Computed values

orthorhombic In2BSbAs2 in Imm2 by r2SCAN meta-GGA => longest distance from As to its first shell of neighbours 2.604 Å
monoclinic InAl3P2SbAs in Cm, under biaxial strain of +1% in the (100) plane by HSE06 hybrid DFT => longest distance from As to its first shell of neighbours 2.486 Å, strain normal to the (100) plane -0.503 %
monoclinic CdSnAsSb in Cc, +1% strain applied along the [001] axis by r2SCAN meta-GGA => longest distance from As to its first shell of neighbours 2.668 Å, mean transverse strain -0.285 %
monoclinic Sb2AsS2 in C2/m, under biaxial strain of +1.5% in the (100) plane by HSE06+D3 => longest distance from As to its first shell of neighbours 2.692 Å, strain normal to the (100) plane -0.920 %
monoclinic AsNS2F6 in C2/m, pressure: 2 GPa by HSE06+D3 => longest distance from As to its first shell of neighbours 1.741 Å, change in volume -10.26 %
Sc4As2SbSe in P2/m, +1.2% biaxial strain in the (001) plane by r2SCAN meta-GGA => longest distance from As to its first shell of neighbours 2.770 Å, strain normal to the (001) plane -0.918 %
orthorhombic Ga4AlAs2Sb3 in Imm2, under biaxial strain of +2% in the (100) plane by HSE06 hybrid DFT => longest distance from As to its first shell of neighbours 2.526 Å, strain normal to the (100) plane -0.940 %
BeAs2 in C2/c, -0.8% biaxial strain in the (001) plane by HSE06 hybrid DFT => longest distance from As to its first shell of neighbours 2.423 Å, strain normal to the (001) plane 0.553 %
monoclinic C4H4As8 in P2_1/c, pressure: 4 GPa by r2SCAN+D3(BJ) => longest distance from As to its first shell of neighbours 2.714 Å, change in volume -16.09 %
orthorhombic Al8N2P4SbAs in Fmm2, +3% strain applied along the [001] axis by r2SCAN meta-GGA => longest distance from As to its first shell of neighbours 2.429 Å, mean transverse strain -0.901 %
In3GaAs2Sb2 in Pmm2 by r2SCAN meta-GGA => longest distance from As to its first shell of neighbours 2.671 Å
monoclinic As2Te3, +2% strain applied along the [001] axis by r2SCAN+D3(BJ) => longest distance from As to its first shell of neighbours 2.997 Å, mean transverse strain -0.372 %
rhombohedral Al3B4N6As in R3m, under biaxial strain of +0.8% in the (0001) plane by r2SCAN meta-GGA (remark: doubtful: a label or description may not fit the structure that was computed) => longest distance from As to its first shell of neighbours 1.944 Å
GaAl4As4Sb in Imm2 by HSE06 hybrid DFT => longest distance from As to its first shell of neighbours 2.478 Å
triclinic As2S3 in P-1 by HSE06+D3 => longest distance from As to its first shell of neighbours 2.264 Å
orthorhombic In7N2PAs4 in Imm2, pressure: 1.5 GPa by r2SCAN meta-GGA => longest distance from As to its first shell of neighbours 2.589 Å, change in volume -1.934 %
triclinic Mg4SiGe3P2As6 in P1, +1.5% strain applied along the [001] axis by r2SCAN meta-GGA => longest distance from As to its first shell of neighbours 2.656 Å, mean transverse strain -0.511 %
Al5Ga3P4As4 in P1, -3% uniaxial strain along [100] by DFT (PBEsol) => longest distance from As to its first shell of neighbours 2.744 Å, mean transverse strain 1.304 %
monoclinic Al6AsP5 in Cm, +2% strain applied along the [001] axis by r2SCAN meta-GGA => longest distance from As to its first shell of neighbours 2.456 Å, mean transverse strain -0.478 %
Al4PAsSb2 in Cm, +3% uniaxial strain along [001] by HSE06 hybrid DFT => longest distance from As to its first shell of neighbours 2.495 Å, mean transverse strain -0.730 %
monoclinic BiAs7S12 in Pm, under biaxial strain of +1.6% in the (010) plane by r2SCAN+D3(BJ) => longest distance from As to its first shell of neighbours 2.666 Å, strain normal to the (010) plane -0.478 %